DFT results

rhombohedral TaV2N3 (R32) was studied in r2SCAN+SOC, where its atomic volume equals 9 Å3/atom.